Formula; Symmetry; Case; Method; Remark; Result
RuBe2; P63/mmc; (10-10) surface plane, 11.2 Å film; r2SCAN+SOC; -; D(E) averaged from about 0.2 eV below to about 0.2 eV above EF 0.654 states/eV per atom
RbAgPtF6; P312; neutral Ag interstitial, 27-atom cell, from the pure elements; DFT-HSE06; doubtful: it includes the strain energy of another functional's geometry; formation energy 2.24 eV
Sn2CuPd5; Pbam; neutral missing Cu atom (V_Cu), 32-atom cell, from the pure elements; DFT (LDA); doubtful: it includes the strain energy of another functional's geometry; formation energy 0.92 eV
CaKSbI6; P312; (11-20) surface plane, 3.9 Å film; DFT-PBEsol; -; EA 4.23 eV
ReKClF5; I4mm; -; SevenNet-0 (machine-learned potential); -; volume per atom 25.6 A^3/atom
Cs2CaCd2S4; C2/m; (010) surface, 6.3 Å film; MS1; doubtful: the cell's symmetry or starting geometry may have kept it from a lower structure; ionisation energy 3.79 eV
NaSe; P63/mmc; (11-20) surface plane, 4.7 Å film; DFT-PBEsol; -; EA 2.69 eV
B2 CsH; -; (110) surface plane, 13.1 Å film; DFT-r2SCAN; -; ionisation energy 3.01 eV